gaseous Pt(CO)2(thf), name: dicarbonyl(tetrahydrofuran)platinum; binary-encounter-Bethe (BEB) theory on Hartree-Fock orbitals with an ωB97M-V threshold (remark: not checked against measurements); ionization rate constant Kiz for Maxwellian electrons at Te = 2 eV: 5.7e-16 m³/s; ionization rate constant Kiz for Maxwellian electrons at Te = 3 eV: 4.2e-15 m³/s; ionization rate constant Kiz for Maxwellian electrons at Te = 5 eV: 2.6e-14 m³/s; ionization rate constant Kiz for Maxwellian electrons at Te = 10 eV: 1.4e-13 m³/s
gaseous ZnEt2(OH2), name: aquadiethylzinc; binary-encounter-Bethe (BEB) theory on G0W0 levels//ωB97X-D3(BJ) (remark: not checked against measurements); ionization rate constant Kiz for Maxwellian electrons at Te = 2 eV: 5.6e-16 m³/s; ionization rate constant Kiz for Maxwellian electrons at Te = 3 eV: 4.1e-15 m³/s; ionization rate constant Kiz for Maxwellian electrons at Te = 5 eV: 2.5e-14 m³/s; ionization rate constant Kiz for Maxwellian electrons at Te = 10 eV: 1.2e-13 m³/s
gaseous BFBr2, name: dibromofluoroborane; binary-encounter-Bethe (BEB) theory on G0W0 levels//ωB97X-D3(BJ) (remark: not checked against measurements); ionization rate constant Kiz for Maxwellian electrons at Te = 2 eV: 2.1e-16 m³/s; ionization rate constant Kiz for Maxwellian electrons at Te = 3 eV: 2e-15 m³/s; ionization rate constant Kiz for Maxwellian electrons at Te = 5 eV: 1.4e-14 m³/s; ionization rate constant Kiz for Maxwellian electrons at Te = 10 eV: 7.4e-14 m³/s
gaseous Mo(CO)2(N2), name: dicarbonyl(dinitrogen)molybdenum; binary-encounter-Bethe (BEB) theory on G0W0 levels//ωB97X-D3(BJ) (remark: not checked against measurements); ionization rate constant Kiz for Maxwellian electrons at Te = 2 eV: 1.3e-15 m³/s; ionization rate constant Kiz for Maxwellian electrons at Te = 3 eV: 6.7e-15 m³/s; ionization rate constant Kiz for Maxwellian electrons at Te = 5 eV: 3.1e-14 m³/s; ionization rate constant Kiz for Maxwellian electrons at Te = 10 eV: 1.3e-13 m³/s
gaseous RuH2(CO)3, name: tricarbonyldihydridoruthenium; binary-encounter-Bethe (BEB) theory on Hartree-Fock orbitals with an ωB97M-V threshold (remark: not checked against measurements); ionization rate constant Kiz for Maxwellian electrons at Te = 2 eV: 2.7e-16 m³/s
gaseous ZnPh2, name: diphenylzinc; binary-encounter-Bethe (BEB) theory on G0W0 levels//ωB97X-D3(BJ) (remark: not checked against measurements); ionization rate constant Kiz for Maxwellian electrons at Te = 2 eV: 1.3e-15 m³/s; ionization rate constant Kiz for Maxwellian electrons at Te = 3 eV: 8.6e-15 m³/s; ionization rate constant Kiz for Maxwellian electrons at Te = 5 eV: 4.9e-14 m³/s; ionization rate constant Kiz for Maxwellian electrons at Te = 10 eV: 2.3e-13 m³/s
gaseous Mg(EtCp)(OH), name: (ethylcyclopentadienyl)(hydroxo)magnesium; binary-encounter-Bethe (BEB) theory on G0W0 levels//ωB97X-D3(BJ) (remark: not checked against measurements); ionization rate constant Kiz for Maxwellian electrons at Te = 2 eV: 8e-16 m³/s; ionization rate constant Kiz for Maxwellian electrons at Te = 3 eV: 5.6e-15 m³/s; ionization rate constant Kiz for Maxwellian electrons at Te = 5 eV: 3.3e-14 m³/s; ionization rate constant Kiz for Maxwellian electrons at Te = 10 eV: 1.6e-13 m³/s
gaseous MoFCl5, name: pentachlorofluoromolybdenum; binary-encounter-Bethe (BEB) theory on G0W0 levels//ωB97X-D3(BJ) (remark: not checked against measurements); ionization rate constant Kiz for Maxwellian electrons at Te = 2 eV: 3.8e-16 m³/s; ionization rate constant Kiz for Maxwellian electrons at Te = 3 eV: 3.8e-15 m³/s; ionization rate constant Kiz for Maxwellian electrons at Te = 5 eV: 2.8e-14 m³/s; ionization rate constant Kiz for Maxwellian electrons at Te = 10 eV: 1.5e-13 m³/s
gaseous Ta(O)Me2, name: dimethyloxotantalum; binary-encounter-Bethe (BEB) theory on G0W0 levels//ωB97X-D3(BJ) (remark: not checked against measurements); ionization rate constant Kiz for Maxwellian electrons at Te = 2 eV: 5.3e-16 m³/s; ionization rate constant Kiz for Maxwellian electrons at Te = 3 eV: 3.6e-15 m³/s; ionization rate constant Kiz for Maxwellian electrons at Te = 5 eV: 2.1e-14 m³/s; ionization rate constant Kiz for Maxwellian electrons at Te = 10 eV: 1e-13 m³/s
gaseous La(vinyl)3, name: trivinyllanthanum; binary-encounter-Bethe (BEB) theory on G0W0 levels//ωB97X-D3(BJ) (remark: not checked against measurements); ionization rate constant Kiz for Maxwellian electrons at Te = 2 eV: 1.2e-15 m³/s; ionization rate constant Kiz for Maxwellian electrons at Te = 3 eV: 7.9e-15 m³/s; ionization rate constant Kiz for Maxwellian electrons at Te = 5 eV: 4.2e-14 m³/s; ionization rate constant Kiz for Maxwellian electrons at Te = 10 eV: 1.8e-13 m³/s
gaseous ZrFCl3, name: trichlorofluorozirconium; binary-encounter-Bethe (BEB) theory on G0W0 levels//ωB97X-D3(BJ) (remark: not checked against measurements); ionization rate constant Kiz for Maxwellian electrons at Te = 2 eV: 1.8e-16 m³/s; ionization rate constant Kiz for Maxwellian electrons at Te = 3 eV: 2.1e-15 m³/s; ionization rate constant Kiz for Maxwellian electrons at Te = 5 eV: 1.7e-14 m³/s; ionization rate constant Kiz for Maxwellian electrons at Te = 10 eV: 9.7e-14 m³/s
gaseous Mo(NtBu)2Me, name: bis(tert-butylimido)(methyl)molybdenum; binary-encounter-Bethe (BEB) theory on G0W0 levels//ωB97X-D3(BJ) (remark: not checked against measurements); ionization rate constant Kiz for Maxwellian electrons at Te = 2 eV: 1.4e-15 m³/s; ionization rate constant Kiz for Maxwellian electrons at Te = 3 eV: 9.5e-15 m³/s; ionization rate constant Kiz for Maxwellian electrons at Te = 5 eV: 5.6e-14 m³/s; ionization rate constant Kiz for Maxwellian electrons at Te = 10 eV: 2.8e-13 m³/s
gaseous Ti(NH2)2(NMe2), name: diamido(dimethylamido)titanium; binary-encounter-Bethe (BEB) theory on G0W0 levels//ωB97X-D3(BJ) (remark: not checked against measurements); ionization rate constant Kiz for Maxwellian electrons at Te = 2 eV: 1e-15 m³/s; ionization rate constant Kiz for Maxwellian electrons at Te = 3 eV: 6.1e-15 m³/s; ionization rate constant Kiz for Maxwellian electrons at Te = 5 eV: 3.2e-14 m³/s; ionization rate constant Kiz for Maxwellian electrons at Te = 10 eV: 1.4e-13 m³/s
gaseous Si(GeH3)F3, name: trifluoro(germyl)silane; binary-encounter-Bethe (BEB) theory on G0W0 levels//ωB97X-D3(BJ) (remark: not checked against measurements); ionization rate constant Kiz for Maxwellian electrons at Te = 2 eV: 9e-17 m³/s; ionization rate constant Kiz for Maxwellian electrons at Te = 3 eV: 1e-15 m³/s; ionization rate constant Kiz for Maxwellian electrons at Te = 5 eV: 8.9e-15 m³/s; ionization rate constant Kiz for Maxwellian electrons at Te = 10 eV: 5.6e-14 m³/s
gaseous IrO(OH)2, name: dihydroxooxoiridium; binary-encounter-Bethe (BEB) theory on G0W0 levels//ωB97X-D3(BJ) (remark: not checked against measurements); ionization rate constant Kiz for Maxwellian electrons at Te = 2 eV: 2.7e-16 m³/s; ionization rate constant Kiz for Maxwellian electrons at Te = 3 eV: 2.2e-15 m³/s; ionization rate constant Kiz for Maxwellian electrons at Te = 5 eV: 1.4e-14 m³/s; ionization rate constant Kiz for Maxwellian electrons at Te = 10 eV: 7.4e-14 m³/s
gaseous NbF3Cl2, name: dichlorotrifluoroniobium; binary-encounter-Bethe (BEB) theory on Hartree-Fock orbitals with an ωB97M-V threshold (remark: not checked against measurements); ionization rate constant Kiz for Maxwellian electrons at Te = 2 eV: 5.9e-17 m³/s; ionization rate constant Kiz for Maxwellian electrons at Te = 3 eV: 8.2e-16 m³/s
gaseous Sn(OH)(OiPr), name: hydroxo(isopropoxo)tin; binary-encounter-Bethe (BEB) theory on G0W0 levels//ωB97X-D3(BJ) (remark: not checked against measurements); ionization rate constant Kiz for Maxwellian electrons at Te = 2 eV: 3.8e-16 m³/s; ionization rate constant Kiz for Maxwellian electrons at Te = 3 eV: 3.2e-15 m³/s; ionization rate constant Kiz for Maxwellian electrons at Te = 5 eV: 2.2e-14 m³/s; ionization rate constant Kiz for Maxwellian electrons at Te = 10 eV: 1.1e-13 m³/s
gaseous C2H5, name: ethyl radical; binary-encounter-Bethe (BEB) theory on G0W0 levels//ωB97X-D3(BJ) (remark: not checked against measurements); ionization rate constant Kiz for Maxwellian electrons at Te = 2 eV: 1.8e-16 m³/s; ionization rate constant Kiz for Maxwellian electrons at Te = 3 eV: 1.3e-15 m³/s; ionization rate constant Kiz for Maxwellian electrons at Te = 5 eV: 7.9e-15 m³/s; ionization rate constant Kiz for Maxwellian electrons at Te = 10 eV: 4.2e-14 m³/s
gaseous SO(OH)2, name: sulfurous acid; binary-encounter-Bethe (BEB) theory on G0W0 levels//ωB97X-D3(BJ) (remark: not checked against measurements); ionization rate constant Kiz for Maxwellian electrons at Te = 2 eV: 8.2e-17 m³/s; ionization rate constant Kiz for Maxwellian electrons at Te = 3 eV: 8.8e-16 m³/s; ionization rate constant Kiz for Maxwellian electrons at Te = 5 eV: 7.2e-15 m³/s; ionization rate constant Kiz for Maxwellian electrons at Te = 10 eV: 4.5e-14 m³/s
gaseous ScCp2H, name: bis(cyclopentadienyl)hydridoscandium; binary-encounter-Bethe (BEB) theory on Hartree-Fock orbitals with an ωB97M-V threshold (remark: not checked against measurements); ionization rate constant Kiz for Maxwellian electrons at Te = 2 eV: 1.3e-15 m³/s; ionization rate constant Kiz for Maxwellian electrons at Te = 3 eV: 8.2e-15 m³/s; ionization rate constant Kiz for Maxwellian electrons at Te = 5 eV: 4.3e-14 m³/s; ionization rate constant Kiz for Maxwellian electrons at Te = 10 eV: 1.9e-13 m³/s
gaseous RhS, name: rhodium monosulfide; binary-encounter-Bethe (BEB) theory on Hartree-Fock orbitals with an ωB97M-V threshold (remark: not checked against measurements); ionization rate constant Kiz for Maxwellian electrons at Te = 2 eV: 7.1e-16 m³/s; ionization rate constant Kiz for Maxwellian electrons at Te = 3 eV: 4.4e-15 m³/s; ionization rate constant Kiz for Maxwellian electrons at Te = 5 eV: 2.2e-14 m³/s; ionization rate constant Kiz for Maxwellian electrons at Te = 10 eV: 9.1e-14 m³/s
gaseous SiCl3(O2CH), name: trichloro(formato)silane; binary-encounter-Bethe (BEB) theory on G0W0 levels//ωB97X-D3(BJ) (remark: not checked against measurements); ionization rate constant Kiz for Maxwellian electrons at Te = 2 eV: 1.8e-16 m³/s; ionization rate constant Kiz for Maxwellian electrons at Te = 3 eV: 2.1e-15 m³/s; ionization rate constant Kiz for Maxwellian electrons at Te = 5 eV: 1.7e-14 m³/s; ionization rate constant Kiz for Maxwellian electrons at Te = 10 eV: 1e-13 m³/s
gaseous RhBr(CO), name: bromo(carbonyl)rhodium; binary-encounter-Bethe (BEB) theory on G0W0 levels//ωB97X-D3(BJ) (remark: not checked against measurements); ionization rate constant Kiz for Maxwellian electrons at Te = 2 eV: 5.9e-16 m³/s; ionization rate constant Kiz for Maxwellian electrons at Te = 3 eV: 4.1e-15 m³/s; ionization rate constant Kiz for Maxwellian electrons at Te = 5 eV: 2.3e-14 m³/s; ionization rate constant Kiz for Maxwellian electrons at Te = 10 eV: 1e-13 m³/s
gaseous CoCp(PF3), name: (cyclopentadienyl)(trifluorophosphine)cobalt; binary-encounter-Bethe (BEB) theory on G0W0 levels//ωB97X-D3(BJ) (remark: not checked against measurements); ionization rate constant Kiz for Maxwellian electrons at Te = 2 eV: 7.7e-16 m³/s; ionization rate constant Kiz for Maxwellian electrons at Te = 3 eV: 4.8e-15 m³/s; ionization rate constant Kiz for Maxwellian electrons at Te = 5 eV: 2.7e-14 m³/s; ionization rate constant Kiz for Maxwellian electrons at Te = 10 eV: 1.4e-13 m³/s